{"formula": "VMn2PO7", "sg": "Cm, No. 8", "xc": "PBE+U", "total magnetic moment per atom [μ_B/atom]": 0.91}
{"formula": "WSiC2", "sg": "P3m1, No. 156", "xc": "TPSS", "DOS near E_F (about ±0.4 eV) [states/eV per atom]": 0.323}
{"formula": "Mg3SSe2", "sg": "P3m1", "xc": "PBE", "E_f [eV atom⁻¹]": -1.30}
{"formula": "PdNa2C2", "sg": "P-3m1, No. 164", "case": "substitutional P on the C site, 1 out of 12", "xc": "SevenNet-0 (machine-learned potential)", "substitution energy E_sub [eV]": 1.02}